Task: estimate the r²SCAN+rVV10 result for a (010)-oriented surface of InAsSe3 in Cmc2_1 (terminated by Se over Se and As, from the bulk band edges).
Answer: conduction band minimum below the vacuum level 4.7 eV